Calculated properties

Within DFT-r2SCAN, orthorhombic vanadium monosulfide (Cmcm) is found to have a density of states within about 0.4 eV of the Fermi energy of 0.756 states/eV per atom.

trigonal As4B3Bi2Ga3 (P3m1) was studied in DFT-r2SCAN, where its density of states within about 0.4 eV of the Fermi energy equals 0.205 states/eV per atom.

Within DFT-r2SCAN, orthorhombic IrSiZr (Pnma) is found to have a density of states within about 0.4 eV of the Fermi energy of 0.501 states/eV per atom, a shear modulus (VRH average) of 120.0 GPa, an E_VRH of 303.6 GPa, a VRH Poisson's ratio of 0.265, a longitudinal wave velocity of the polycrystalline aggregate of 5.906 km s⁻¹ and a transverse elastic wave velocity in the polycrystal of 3.341 km s⁻¹.

monoclinic Co2CrMo4W5 (C2/m) (on the lattice of Mo4Mn5CrCo2) was studied in DFT-PBEsol, where its density of states within about 0.4 eV of the Fermi energy equals 0.879 states/eV per atom, its shear modulus (VRH average) equals 190.8 GPa, its E_VRH equals 518.9 GPa, its VRH Poisson's ratio equals 0.359, its longitudinal wave velocity of the polycrystalline aggregate equals 7.140 km s⁻¹ and its transverse elastic wave velocity in the polycrystal equals 3.344 km s⁻¹.

Within HSE06+D3(BJ), triclinic C18H10F2N2Se4 (P-1) is found to have a density of states within about 0.4 eV of the Fermi energy of 0.069 states/eV per atom.

ZrV2WN2 (Pmma) was studied in DFT-HSE06, where its density of states within about 0.4 eV of the Fermi energy equals 0.362 states/eV per atom.

Within r2SCAN-L, monoclinic AgAuPd2Pt7 (Cm) (-0.5% biaxial strain in the (010) plane) is found to have a density of states within about 0.4 eV of the Fermi energy of 1.289 states/eV per atom.

Within DFT-r2SCAN, Mn2Cd5Ga (Pbam) (on the lattice of Mn2Zn5Ga) is found to have a density of states within about 0.4 eV of the Fermi energy of 0.368 states/eV per atom, a spin polarization near the Fermi level of -33.30 %, a shear modulus (VRH average) of 85.30 GPa, an E_VRH of 231.4 GPa, a maximum atom-resolved spin moment of 3.217 μ_B and a VRH Poisson's ratio of 0.357.

Within HSE12s, In2GaSb3 (C2/m) (Immm order) is found to have a density of states within about 0.4 eV of the Fermi energy of 0.514 states/eV per atom.

Sr2AgHgBi2 (P3m1) (-0.75% biaxial strain in the (0001) plane) was studied in MS1, where its density of states within about 0.4 eV of the Fermi energy equals 0.248 states/eV per atom.

trigonal Ba3MnO6Sb2 (P-3m1) was studied in PBEsol+SOC, where its density of states within about 0.4 eV of the Fermi energy equals 0.211 states/eV per atom, its maximum atom-resolved spin moment equals 4.200 μ_B and its largest orbital moment magnitude on any atom equals 0.006 μ_B.

monoclinic Pt2Se5Te3Zr2 (Pm) (+1.6% uniaxial strain along [010]) was studied in DFT-HSE06, where its density of states within about 0.4 eV of the Fermi energy equals 0.109 states/eV per atom.

Within DFT-PBEsol, cubic FeS4Ti2 (Fd-3m) (at 2 GPa) is found to have a density of states within about 0.4 eV of the Fermi energy of 0.854 states/eV per atom and a maximum atom-resolved spin moment of 2.358 μ_B.

MgCr5Te8 (F-43m) was studied in DFT-r2SCAN, where its density of states within about 0.4 eV of the Fermi energy equals 0.244 states/eV per atom, its spin polarization near the Fermi level equals 90.44 % and its maximum atom-resolved spin moment equals 3.506 μ_B.

Within DFT-r2SCAN, rhombohedral C2Ge5Hf3Si4 (R3m) is found to have a density of states within about 0.4 eV of the Fermi energy of 0.417 states/eV per atom.

rhombohedral As3Ba2Cu3Sr (R32) (R32 order with 67% unlike pairs) was studied in DFT-r2SCAN, where its density of states within about 0.4 eV of the Fermi energy equals 0.226 states/eV per atom.